1. polar orthorhombic (Pca21) Hf0.5Zr0.5O2 with Gd on 12.5% of the cation sites and compensating vacancies on 3.12% of the O sites, stress-free, one quasi-random Hf14Zr14Gd4O62 cell: r2SCAN+rVV10 volume per cation 34.41 Å3, mean polar displacement of the anions from their fluorite sites 0.238 angstrom
2. vacancy-compensated Ga-doped Pca2₁ Hf0.5Zr0.5O2, Ga on 6.25% of cation sites and vacancies on 1.56% of O sites, (001)-oriented film at -3% epitaxial strain, biaxial, one Hf15Zr15Ga2O63 special quasirandom structure, uniform switching through the t-phase: r2SCAN+rVV10 V/N_cation at the transition state 31.97 Å3, theoretical band gap (at the transition state) 4.18 eV
3. lanthanum-doped tetragonal ZrO2 (space group P42/nmc) with La on 12.5% of its cation sites and compensating vacancies on 3.12% of its O sites, Zr28La4O62 SQS supercell, one configuration, matched to the polar phase's (111) plane at -2% biaxial strain, own lowest-energy orientation: r2SCAN+rVV10 (remark: the tetragonal cell is distorted, and is tetragonal only on average) volume per cation 34.58 Å3, (σxx + σyy)/2 with z along the plane normal, tensile positive -2.6 GPa
4. Si-substituted HfO2 in the antipolar orthorhombic Pbca structure (3.12% of cation sites) with uncompensated vacancies on 3.12% of the O sublattice, fully relaxed, single Hf31SiO62 SQS: r2SCAN+rVV10 volume per cation 32.82 Å3
5. wurtzite AlN with Sc on 50% of the cation sites, with the dopants filling adjacent basal planes in turn, stress-free, Al24Sc24N48 cell, lowest unconstrained path found for polarization reversal in 48 formula units: r2SCAN+rVV10 V/N_cation at the transition state 23.92 Å3, ratio of lattice constants c/a at the transition state 1.369, theoretical band gap (at the transition state) 3.17 eV
6. non-polar orthorhombic (Pbcn) HfO2 with Ce on 3.12% of the cation sites, stress-free, one quasi-random Hf31CeO64 cell: r2SCAN+rVV10 volume per cation 36.61 Å3
7. wurtzite Al0.75Sc0.25N with 16.7% La on the cation sublattice, biaxially strained (+1%) (0001) film, single Al28Sc12La8N48 SQS, coherent polarization reversal through the layered hexagonal phase: r2SCAN+rVV10 V/N_cation at the transition state 24.30 Å3, ratio of lattice constants c/a at the transition state 1.431, theoretical band gap (at the transition state) 1.74 eV
8. HfO2:(Nb,N) in the polar Pca2₁ phase, 12.5% cation-site Nb and 6.25% anion-site N, σ = 0, Hf28Nb4O60N4 SQS (one configuration), homogeneous P reversal through Pbcm, O anions traversing the metal planes: r2SCAN+rVV10 V/N_cation at the transition state 32.32 Å3, theoretical band gap (at the transition state) 3.06 eV